[RPBE on r²SCAN geometries] amorphous Cu50Zr50 with one Zr atom replaced by Pt, sample mean, one value per site (remark: not checked against measurements; a learned potential made the glass; only 1 site gave a value): substitution energy with bulk Pt and bulk Zr as reference states = -1.08 eV
[HISS] wurtzite GaN in P63mc, Fe on Ga's site next to a vacancy of Ga, net spin 2 μB at charge 0 and 3 μB at charge -1 (remark: the spin is unsure; may be a broken-symmetry spin state; from an extrapolated curve; such barriers missed their lab check, and real ones can be far lower): height of the crossing point above the initial-state minimum in the configuration coordinate diagram, electron capture at q = 0 = 0.77 eV, classical hole capture barrier at charge -1 from the configuration coordinate diagram = 0.60 eV
[RPBE//rev-vdW-DF2] decomposition of adsorbed CCCHCHCC to adsorbed CHCHCC and adsorbed C2 on Si/Ti-terminated Ti5Si3(0001) (remark: the program warned about an electronic state): transition-state energy relative to the adsorbed reactant = 1.21 eV
[DFT (PBEsol)] cobalt in P6_3/mmc, #194, under [10-11] uniaxial tensile stress: interatomic distance for the most elongated Co–Co neighbor pair under 0% tensile strain = 2.439 Å, interatomic distance for the most elongated Co–Co neighbor pair under 1% tensile strain = 2.459 Å, interatomic distance for the most elongated Co–Co neighbor pair under 2.5% tensile strain = 2.490 Å, interatomic distance for the most elongated Co–Co neighbor pair under 5% tensile strain = 2.549 Å, interatomic distance for the most elongated Co–Co neighbor pair under 6.2% tensile strain = 2.588 Å, interatomic distance for the most elongated Co–Co neighbor pair under 7.5% tensile strain = 2.659 Å